DFT results

## Cu3AsSe4 [I-42m, #121]
LDA results
density of states within about 0.2 eV of the Fermi level: 0.330 states/eV per atom

## RhV2Si2 [P4/mbm, #127], constrained to the Ti2RhSi2 lattice
HISS results
density of states within about 0.2 eV of the Fermi level: 0.221 states/eV per atom
spin polarisation near the Fermi level: -31.91 %
largest spin moment on one atom: 1.648 μB

## Cu2Pd [C2/m, #12], +2.4% strain along the [100] axis, no transverse cell relaxation
r2SCAN results
mean distance to the nearest neighbour: 2.574 Å
shortest distance from Cu to its first shell of neighbours: 2.560 Å
longest distance from Cu to its first shell of neighbours: 2.697 Å

## PtCa3Sr [Pm-3m, #221]
PBEsol results
remark: without LO-TO splitting
highest zone-center phonon: 209 cm⁻¹

## C2MgN2S2 [P21/c, #14], constrained to the C2HgN2S2 lattice
LDA results
theoretical band gap: 2.7 eV

## GeSi2C3 [Cm, #8]
PBEsol results
theoretical band gap: 0.3 eV

## Cr2LaSi2C [P4/mmm, #123]
PBEsol+DMFT results
theoretical band gap: 0.0 eV

## HgTe [F-43m], -2.4% biaxial strain in the (001) plane
r2SCAN results
density: 7.784 g/cm³
mean distance to the nearest neighbour: 2.835 Å
shortest distance from Te to its first shell of neighbours: 2.835 Å
longest distance from Te to its first shell of neighbours: 2.835 Å
strain normal to the (001) plane: 3.272 %
measured: unstrained HgTe (coloradoite, F-43m): density 8.0855 g/cm³ (X-ray)